| Formula | Case | Method | Remark | Result | expt. |
|---|---|---|---|---|---|
| largely disordered CuSr–a-Al₂O₃ interface | - | r2SCAN with HSE06 band edges | a learned potential made the glass; doubtful | Schottky barrier to the valence band 5.121 eV | - |
| P63/mcm Hf5Ge3(10-11) on P4mm PbTiO3(210) | - | r2SCAN+rVV10 | - | minimum interfacial distance 2.01 Å; interfacial dipole 0.11 eV | - |
| Au₃Zn/InGaAs₂(001) interface | - | r2SCAN with HSE06 band edges | this method failed its lab check | Schottky barrier to the conduction band 0.19 eV; Schottky barrier to the valence band 0.33 eV | - |
| Ni_W substitutional defect at the interface between WSi₂(110) and Si(111) | sheet concentration of 1.95×10¹⁴ atoms/cm² | HSE | another sort of site lies lower; the contact is strongly strained; a lone dopant may differ; an idealized interface; the same calculation in r2SCAN failed its lab check | relative energy when substituting for Si in the first WSi₂ atomic layer (main interface site = 0) -1.02 eV; relative energy (W site in the 2nd atomic layer of WSi₂ vs. main interface site) 0.00 eV; site energy when replacing tungsten in the interior of WSi₂, with the main interface site taken as zero 1.08 eV | - |
| Cu₂CdGeTe₄(001) on a Ge(100) substrate | - | r2SCAN+rVV10 | - | work of separation 0.88 J m-2; minimum interfacial distance 2.36 Å; interfacial dipole 0.12 eV | - |
| MgAl₂O₄(110)/SrTiO₃(110) heterojunction | - | r2SCAN+rVV10 with HSE06 band edges | - | valence band offset of MgAl₂O₄ with respect to SrTiO₃ -0.44 eV; conduction band offset of MgAl₂O₄ with respect to SrTiO₃ 3.50 eV | - |
| Zr₂InN(0001) on a Ho₂O₂Se(0001) substrate | - | r2SCAN+rVV10 | - | minimum interfacial distance 2.23 Å; interfacial dipole 2.36 eV | - |
| Ca₃GeO(110)/Nd₂O₂S(0001) heterojunction | - | r2SCAN+rVV10 with HSE06 band edges | 4f levels left out | valence band offset of Ca₃GeO with respect to Nd₂O₂S 3.18 eV; conduction band offset of Ca₃GeO with respect to Nd₂O₂S -0.11 eV | - |
| Fm-3m Ni(110) on P42/mnm GeO2(100) | - | r2SCAN+rVV10 with HSE06 band edges | this method failed a lab check: a barrier's change between two metals on one substrate | Schottky barrier to the conduction band 0.82 eV; Schottky barrier to the valence band 2.93 eV | - |
| Na0.5Ag0.5NbO3/AgNbO3 on LaGa0.75Sc0.25O3(001) | - | a dielectric-dependent hybrid + spin-orbit coupling | - | valence band offset of Na₀.₅Ag₀.₅NbO₃ with respect to AgNbO₃ -0.127 eV; calculated bandgap of Na₀.₅Ag₀.₅NbO₃ 2.550 eV; calculated bandgap of AgNbO₃ 2.317 eV | - |
| rhombohedral LaAlO₃(112̄0) covered by Cu₃Au(110) | - | r2SCAN+rVV10 with HSE06 band edges | this method failed a lab check: a barrier's change between two metals on one substrate | Schottky barrier to the conduction band 2.03 eV; Schottky barrier to the valence band 3.21 eV | - |
| ZrNi₃/GaN(0001̄) interface | - | r²SCAN | - | γ_int 1.66 J m-2 | - |
| rutile-structured TiO₂(100)/In(101) interface | - | r2SCAN+rVV10 | - | interfacial separation 2.36 Å | - |
| CoTi–a-HfO₂ interface | - | r²SCAN | a learned potential made the glass | work function of the separated electrode 3.500 eV; unrelaxed work of adhesion 3.464 J m-2 | - |
| BeAu/Si(110) interface | - | r²SCAN | - | γ_int 0.94 J m-2 | - |
| Pt/β-Ga₂O₃(001) interface | - | r2SCAN with HSE06 band edges | this method failed its lab check | Schottky barrier to the conduction band 1.49 eV; Schottky barrier to the valence band 2.69 eV | Pt on Ga2O3 (β): Schottky barrier for electrons = 1.15 eV (1e+16 carriers per cm³, n-type, ideality factor 1.0, I-V and C-V) |